First-principles data

1. FeCo4PdPt5Cu in Pm: r²SCAN volume 13.5 Å³ per atom
2. PdSeICl in P-1, isolated sheet, 2-layer stack: rev-vdW-DF2 (remark: doubtful: the cells may differ in a second way, such as a distortion that only some of them made, so their differences needn't come from the stated change) electron affinity 5.23 eV
3. CaAgZnSi2 in I-4m2, neutral Si-on-Zn antisite, 25-atom cell: r²SCAN mean outward shift of the defect site's first shell of neighbours -0.053 Å, largest shift of a host atom 0.067 Å
4. CaWO4 in P2/c: GGA-PBEsol mean distance from Ca to its 8 nearest neighbours 2.491 Å
5. AlP3, (10-11) film, about 10 Å thick, with Ge for the outermost Al: r²SCAN work function 4.38 eV
6. BaAu2Ga2 in I4/mmm, (100) slab, slab thickness = 9.1 Å: r²SCAN work function 3.56 eV
7. Hf4Se5Te3 in Pm: DFT-LDA (remark: doubtful: it includes the strain energy of another functional's geometry) energy of formation -1.10 eV per atom
8. InGa2P3 in P2, V_Ga× (site 3 of 3), 24-site supercell: r²SCAN mean outward shift of the defect site's first shell of neighbours 0.022 Å, largest shift of a host atom 0.111 Å
9. CaCu2P2 in P4/nmm, V_Cu× (4-fold site), 30 atoms per supercell, pure elements as reference: GGA-PBEsol defect formation energy 1.03 eV
10. Sc4InAlN6 in P2/m, O_i×, 24 atoms per supercell, pure elements as reference: DFT-LDA (remark: doubtful: it includes the strain energy of another functional's geometry) defect formation energy -0.68 eV
11. ordered In0.4Al0.6Sb in Cm, Hg_In, 1 in every 6 substituted: vdW-DF-cx (remark: doubtful: it includes the strain energy of another functional's geometry) substitution energy 0.72 eV
12. LaRhAsO in P4/nmm: GGA-PBEsol density of states within about 0.2 eV of the Fermi level 0.544 states/eV per atom, shear modulus (Hill average) 47.74 GPa, Young's modulus (Hill average) 123.7 GPa, elastic constant C11 189.3 GPa, elastic constant C12 63.06 GPa, elastic constant C13 75.74 GPa
13. diiron silicide in P-62m: r²SCAN lattice constant a 6.337 Å, lattice constant c 2.985 Å
14. Mg2Pb2Se3Te in P1, (010) surface, 4.2 Å film: r²SCAN surface energy 0.24 J/m²
15. Nb4N5 in I4/m, (100) surface, 10.2 Å film: HISS+SOC (remark: doubtful: it includes the strain energy of another functional's geometry) surface energy 2.13 J/m²
16. manganese aluminum in P4/mmm: r²SCAN density of states within about 0.4 eV of the Fermi level 0.501 states/eV per atom, spin polarisation near the Fermi level -45.01 %, largest spin moment on one atom 2.632 μB [lab value: MnAl (τ, P4/mmm): ordered moment 1.94 μB (for Mn)]
17. ordered W0.4Mo0.6 in I4/mmm: PET-OMat-S (machine-learned potential) energy of formation -0.01 eV per atom
18. Pd4AuSn in C2/m, (010) slab, slab thickness = 7.9 Å: HSE (remark: doubtful: it includes the strain energy of another functional's geometry) surface energy 1.37 J/m²
19. ThPtIn in P-62m: GGA-PBEsol (remark: without LO-TO splitting) top optical phonon 170 cm⁻¹
20. Na4Cd4P2BiSb in Pm: PBEsol0 (remark: doubtful: it includes the strain energy of another functional's geometry) energy of mixing from Na2Cd2PSb and Na2Cd2PBi in the R3m structure 3.193 meV/atom
21. ordered Mg0.25Hg0.75Se in I-42m, Ga_Hg (site 1 of 2), 1 in every 12 substituted: GGA-PBEsol calculated gap between filled and empty levels 0.000 eV
22. SrMgZn2 in R-3m: GGA-PBEsol density of states within about 0.2 eV of the Fermi level 0.580 states/eV per atom, mean Fermi velocity 5.460 10⁵ m/s, shear modulus (Hill average) 17.14 GPa, Young's modulus (Hill average) 44.39 GPa, elastic constant C11 79.81 GPa, elastic constant C12 30.32 GPa
23. Pb3Ga3Ge2SbO14 in P321, Sc_Pb, 1 in every 6 substituted: r²SCAN mean distance from the doped site to its 8 nearest neighbours 2.432 Å, change in volume per atom -0.309 %
24. Ba2Cd2Sb3 in C2/m, V_Ba× (6-fold site), 28 atoms per supercell, pure elements as reference: HSE (remark: doubtful: it includes the strain energy of another functional's geometry) defect formation energy 4.17 eV
25. V2Te3 in R-3c: GGA-PBEsol lattice constant a 6.658 Å, lattice constant c 17.68 Å
26. Nb2Ta3Al in R-3m: GGA-PBEsol volume 17.8 Å³ per atom
27. AgAu3O6 in P1: SevenNet-l3i5 (machine-learned potential) energy of formation -0.03 eV per atom
28. HfNi8 in I4/mmm, (110) slab, slab thickness = 10.7 Å: GGA-PBEsol density of states within about 0.2 eV of the Fermi level 1.489 states/eV per atom, spin polarisation near the Fermi level -53.81 %, largest spin moment on one atom 0.409 μB
29. AgGaS2 in Pna21: r²SCAN hole mass (harmonic mean over directions) 0.539 m_e
30. Ti4MoBi in C2/m: GGA-PBEsol density of states within about 0.4 eV of the Fermi level 0.894 states/eV per atom
31. YZr3C2S2 in P3m1, P_C (next to 6 Zr), 1 in every 8 substituted: SevenNet-0 (machine-learned potential) substitution energy -0.58 eV
32. Ta2NbCo9 in R-3m: r²SCAN bulk modulus 269 GPa